Computed values

When the (100) surface of Ag2NiSn [P4/nmm] (6.3 Å film) is calculated with PBE, the E_vac − E_F is 4.3 eV.
We ran PBE on a (100)-oriented film of iridium silicide IrSi (t ≈ 8 Å, outermost Si atoms replaced with Cu) and found that its E_vac − E_F is 4.9 eV.